DFT (r2SCAN) gives Ta5Nb2Co6 (R-3m) a mean Bader effective charge Q_B of Ta of 0.66 e, a mean Bader effective charge Q_B of Nb of 0.67 e and a mean Bader effective charge Q_B of Co of -0.78 e.
r²SCAN+U gives infinite-layer SrFeO2 an elastic stiffness constant C11 of 250 GPa, an elastic stiffness constant C12 of 141 GPa, an elastic stiffness constant C13 of 44.6 GPa, an elastic stiffness constant C33 of 156 GPa, an elastic stiffness constant C44 of 49.8 GPa and an elastic stiffness constant C66 of 123 GPa.
DFT (r2SCAN) predicts that Ca2YPd2 (P4/mbm) has an absorption cross section per particle volume (C_abs/V) for a small sphere immersed in water, 400 to 700 nm of 25 μm²/μm³ and an absorption cross section per particle volume (C_abs/V) for a small sphere immersed in water, 700 to 1350 nm of 6.4 μm²/μm³.
DFT (r2SCAN) gives SrMn2Pt3 (P6/mmm) a CIE L* of 79, an a* of 2, a CIE b* of 3 and a chroma C* of 4.
DFT (r2SCAN) predicts that Nd2Zn17 (R-3m) has an ε″ (interband, 3 eV) of 22 and an ε″ (interband, 5 eV) of 5.5.
DFT (r2SCAN) gives La2(SeO4)3 (R-3c) a mean Bader effective charge Q_B of La of 2.36 e, a mean Bader effective charge Q_B of Se of 3.07 e and a mean Bader effective charge Q_B of O of -1.16 e.
DFT (r2SCAN) predicts that Ti3IrPd2 (P4/mmm) has a mean Bader effective charge Q_B of Ti of 1.36 e, a mean Bader effective charge Q_B of Ir of -1.62 e and a mean Bader effective charge Q_B of Pd of -1.23 e.
DFT (r2SCAN) gives Sc6Ru7Al16 (Fm-3m) an ε″ (interband, 3 eV) of 9.6 and an ε″ (interband, 5 eV) of 8.2.